crystal; space group; case; experimental value; functional; remark; result
C₅Nb₂Ta₂Ti; R3m; Hf_Nb (site 2 of 2), 1-in-8 replacement; -; HSE06; -; substitution energy -0.64 eV
Ag₂SiTe₃ (010); Cc; thickness t = 19.9 Å; -; PBEsol; -; theoretical minimum vertical band gap 0.650 eV
As₄CaY₂Zr; P2/m; neutral Ca_Zr, calculated in a cell of 32 atoms; -; r2SCAN+SOC; -; electronic DOS in a window of about ±0.4 eV centered on the Fermi energy 0.252 states/eV per atom
CoNi₂Ru (112̄0); P6̄m2; thickness t = 5.1 Å; -; HSE06; doubtful: the run may have ended in a false, metastable or unconverged electronic or spin state; net magnetization 1.38 μ_B/atom
ordered W₀.₂₅Mo₀.₇₅S₀.₅Se₁.₅; Pmm2; vanadium incorporated on the Mo sublattice (site 2 of 3), 1-in-6 replacement; -; r2SCAN+rVV10; -; "theoretical largest eigenvalue gap in the neighborhood of the Fermi level 0.692 eV; theoretical energy of the lowest unoccupied state relative to the highest occupied state 0.000 eV"
I₃InSn; R3̄; -; -; PBEsol; doubtful; CBM effective mass 0.52 m_e
ordered Mg₀.₅Zn₀.₅S₀.₈₇₅Se₀.₁₂₅; P3m1; Bi_Zn (site 4 of 4), 1-in-12 replacement; -; PBEsol0; -; "theoretical energy of the lowest unoccupied state relative to the highest occupied state 1.873 eV; total spin magnetic moment of the cell 1 Bohr magnetons; maximum local spin moment 0.362 Bohr magnetons"
BiAs3Se6; P21/m; (010) surface, 7.7 Å film; -; HISS+SOC; -; theoretical bandgap energy 1.14 eV
AuSbSn₂; R3̄m; -; -; PBEsol; -; "elastic stiffness coefficient c13 62.74 GPa; elastic stiffness coefficient c33 86.15 GPa; elastic stiffness coefficient c44 44.78 GPa; Poisson's ratio (Voigt–Reuss–Hill average) 0.358; isotropic aggregate VP 3.301 km/s; S-wave velocity of the polycrystalline material 1.553 km/s"
MnPdTe2; R3m; P substituting for Te (next to 3 Mn and 1 Pd), 1 in 14; -; HSE06; -; "total spin magnetic moment of the cell 24.11 Bohr magnetons; maximum local spin moment 4.264 Bohr magnetons"
As₂Co₂Ni₃ (010); Ibam; thickness t = 11.0 Å; -; PBEsol; -; surface energy γ 2.33 J/m²
C₂SiV₄; Cmcm; neutral v_V (3-fold site), 42 atoms per supercell, pure elements as reference; -; HSE06; doubtful: it includes the strain energy of another functional's geometry; energy of formation 3.64 eV
ordered Nb₂Se₀.₅S₀.₅; Imma; -; -; HSE06+D3(BJ); -; theoretical bandgap energy 0.00 eV
ordered InP₀.₅As₀.₂₅Sb₀.₂₅; Pm; neutral V_P (site 4 of 4), calculated in a cell of 32 atoms; -; PBEsol; doubtful; "total spin magnetic moment of the cell 0.332 Bohr magnetons; maximum local spin moment 0.026 Bohr magnetons"
ordered Rb₀.₅K₀.₅Br₀.₅I₀.₅ (110); P4/mmm; thickness t = 10.4 Å; -; LDA; -; ionization energy 5.97 eV
BaMoSe₃W₂; P2₁/m; -; -; TPSS; doubtful: it includes the strain energy of another functional's geometry; ΔEf -0.72 eV/atom
LaNiO₄Sr; I4mm; Co_Ni, 1-in-5 replacement; -; r2SCAN; -; "unit-cell parameter a 3.821 Å; c-axis length 12.34 Å; ⟨d⟩ from the doped site to its 6 NNs 1.930 Å; relative variation of the volume per atom -0.315 %"
AgLiSc₂Se₄; I4̄; -; -; BEEF-vdW; -; CBM effective mass 1.34 m_e
Ta3W4Cr; P4/mmm; (110) surface, 11.1 Å film; -; PBEsol; -; surface energy γ 3.17 J/m²
D019 Fe3Ga; P63/mmc; (10-10) surface, 8.8 Å film; -; GAM; -; E_vac − EF 4.44 eV
BaSrF2; -; (11-20) film, about 9 Å thick (on the ordered crystal's own axes), with Ca for the outermost Ba; -; r2SCAN; -; E_vac − EF 2.38 eV
MnW₄; I4/m; -; -; SevenNet-0 (machine-learned potential); -; compression modulus 296 GPa
MgCuSb; Pnma; Bi substituting for Sb, 1 in 16; -; r2SCAN; -; "unit-cell parameter a 7.338 Å; unit-cell edge length b 4.275 Å; c-axis length 7.506 Å; ⟨d⟩ from the doped site to its 9 NNs 2.933 Å; relative variation of the volume per atom 0.476 %"
ordered Mg₀.₂₅Zn₀.₇₅S₀.₆₂₅Se₀.₃₇₅; P3m1; -; -; M06-SX; -; "theoretical largest eigenvalue gap in the neighborhood of the Fermi level 2.805 eV; theoretical energy of the lowest unoccupied state relative to the highest occupied state 2.805 eV"
ordered Fe₂CoSn₀.₅Si₀.₅; P4̄m2; -; -; PBEsol; -; compression modulus 215 GPa
ordered K₀.₂₅Na₀.₇₅NbO₃; Im3̄m; -; -; SevenNet-l3i5+D3(BJ) (machine-learned potential); -; ω_max(Γ) of the simulation cell 866.5 cm⁻¹
FeMnSn₄; I422; -; -; HSE06; -; theoretical bandgap energy 0.00 eV
B20 NiSi; P2₁3; -; -; MGGAC; -; electronic DOS in a window of about ±0.4 eV centered on the Fermi energy 0.320 states/eV per atom
Al₂CrMn; P4mm; -; -; HSE06; doubtful: it includes the strain energy of another functional's geometry; ΔEf 0.52 eV/atom
Ga4N3As; Cm; (010) surface, 6.7 Å film; -; LDA; -; ionization energy 5.42 eV
MoO₄P; Cmcm; -; -; PBEsol+DMFT; not the ground state; "largest persistent d-electron local moment in the paramagnet 2.843 Bohr magnetons; largest equal-time local magnetic moment of any d shell 2.990 Bohr magnetons"
cotunnite-type MnF2; Pnma; neutral Mn vacancy, 24-atom cell; undoped MnF2 (rutile, P42/mnm): band gap 9.0 eV; HSE06; "not the ground state; doubtful"; theoretical largest eigenvalue gap in the neighborhood of the Fermi level 1.754 eV